HSE06 predicts that Mg2BeCd3Te6 (P3m1) (-1.5% biaxial strain in the (0001) plane) has a strain normal to the (0001) plane of 1.093 %. r2SCAN+D3(BJ) predicts that S<sub>4</sub>Sn<sub>3</sub>Te<sub>2</sub> (P3m1) (biaxial ε<sub>∥</sub> = +2%, (0001) plane) has a strain normal to the (0001) plane of -2.282 %. r2SCAN+rVV10 gives Ti2ZrSe5Te (P3m1) (-1.5% biaxial strain in the (0001) plane) a strain normal to the (0001) plane of 0.811 %. HSE06 predicts that GeSi<sub>3</sub>Sn<sub>4</sub> (P3m1) (biaxial ε<sub>∥</sub> = -1.5%, (0001) plane) has a strain normal to the (0001) plane of 0.583 %. HSE06 predicts that Hf<sub>4</sub>LaO<sub>14</sub>Y<sub>3</sub> (R-3m) (biaxial ε<sub>∥</sub> = -1%, (0001) plane) has a strain normal to the (0001) plane of 0.742 %. r2SCAN+D3(BJ) predicts that Ti3S4Te2 (P-3m1) (-0.75% biaxial strain in the (0001) plane) has a strain normal to the (0001) plane of 0.413 %. r2SCAN gives BaGeIrO<sub>6</sub> (P312) (biaxial ε<sub>∥</sub> = +2%, (0001) plane) a strain normal to the (0001) plane of -1.879 %. r2SCAN predicts that AgAuIn<sub>2</sub>Pd<sub>2</sub> (P3m1) (biaxial ε<sub>∥</sub> = +2%, (0001) plane) has a strain normal to the (0001) plane of -1.421 %. rev-vdW-DF2 predicts that VTe2 (P63mc) (+1.5% biaxial strain in the (0001) plane) has a strain normal to the (0001) plane of -2.079 %. HSE06 predicts that CdMg<sub>7</sub>S<sub>6</sub>Se<sub>2</sub> (P3m1) (biaxial ε<sub>∥</sub> = +3%, (0001) plane) has a strain normal to the (0001) plane of -2.305 %. PBEsol predicts that D019 MoCo3 (P63/mmc) (-0.5% biaxial strain in the (0001) plane) has a strain normal to the (0001) plane of 0.313 %. r2SCAN gives As<sub>2</sub>La<sub>2</sub>Pt (P6<sub>3</sub>/mmc) (biaxial ε<sub>∥</sub> = +3%, (0001) plane) a strain normal to the (0001) plane of -2.399 %. r2SCAN+D3(BJ) predicts that Nb<sub>2</sub>SeTe<sub>5</sub>Zr (P3m1) (biaxial ε<sub>∥</sub> = -2.4%, (0001) plane) has a strain normal to the (0001) plane of 1.623 %. HSE06+D3 predicts that Ga7AlS8 (P3m1) (+1% biaxial strain in the (0001) plane) has a strain normal to the (0001) plane of -0.480 %. r2SCAN predicts that Ru2IrO6 (P-3m1) (+1.6% biaxial strain in the (0001) plane) has a strain normal to the (0001) plane of -1.316 %. r2SCAN predicts that AgSnY (P6<sub>3</sub>mc) (biaxial ε<sub>∥</sub> = +2.4%, (0001) plane) has a strain normal to the (0001) plane of -1.467 %. r2SCAN predicts that Zn4Hg3Se3Te4 (R3m) (-1% biaxial strain in the (0001) plane) has a strain normal to the (0001) plane of 0.724 %. r2SCAN+D3(BJ) gives Ga<sub>2</sub>S<sub>2</sub>Te (R-3m) (biaxial ε<sub>∥</sub> = -2%, (0001) plane) a strain normal to the (0001) plane of 1.300 %. HSE06 predicts that BiCsSSe (R3m) (biaxial ε<sub>∥</sub> = -1.6%, (0001) plane) has a strain normal to the (0001) plane of 1.110 %. HSE06 gives In<sub>2</sub>O<sub>6</sub>SnSr (R-3) (biaxial ε<sub>∥</sub> = +1%, (0001) plane) a strain normal to the (0001) plane of -0.641 %. r2SCAN predicts that BiPb<sub>2</sub>Se<sub>6</sub>Ti (R-3) (biaxial ε<sub>∥</sub> = -1%, (0001) plane) has a strain normal to the (0001) plane of 1.166 %. r2SCAN+rVV10 gives Ge<sub>2</sub>MnTe<sub>4</sub> (R-3m) (biaxial ε<sub>∥</sub> = +0.5%, (0001) plane) a strain normal to the (0001) plane of -0.386 %. r2SCAN predicts that In2GaAlP4 (R3m) (biaxial ε∥ = +0.8%, (0001) plane) has a strain normal to the (0001) plane of -0.397 %. r2SCAN predicts that Nb3AlN2 (P63/mmc) (-3% biaxial strain in the (0001) plane) has a strain normal to the (0001) plane of 4.751 %. r2SCAN predicts that InPbSb (P6<sub>3</sub>mc) (biaxial ε<sub>∥</sub> = -1.5%, (0001) plane) has a strain normal to the (0001) plane of 1.223 %. HSE06 predicts that 27H-carborundum (P3m1) (biaxial ε<sub>∥</sub> = +0.5%, (0001) plane) has a strain normal to the (0001) plane of -0.101 %. r2SCAN gives WC-type molybdenum monocarbide (biaxial ε<sub>∥</sub> = +1.5%, (0001) plane) a strain normal to the (0001) plane of -0.567 %. r2SCAN predicts that AgO<sub>6</sub>OsTa (P312) (biaxial ε<sub>∥</sub> = +1%, (0001) plane) has a strain normal to the (0001) plane of -1.090 %. HSE06 predicts that F<sub>6</sub>LiTiTl (P312) (biaxial ε<sub>∥</sub> = +1.5%, (0001) plane) has a strain normal to the (0001) plane of -1.051 %. HSE06 predicts that Cd<sub>3</sub>S<sub>2</sub>Te<sub>2</sub>Zn (R3m) (biaxial ε<sub>∥</sub> = -1%, (0001) plane) has a strain normal to the (0001) plane of 0.734 %. r2SCAN predicts that AgZnIn2 (R-3m) (+2.4% biaxial strain in the (0001) plane) has a strain normal to the (0001) plane of -2.135 %. r2SCAN+D3(BJ) gives Hf2SnS4Se2 (P3m1) (+0.75% biaxial strain in the (0001) plane) a strain normal to the (0001) plane of -0.402 %.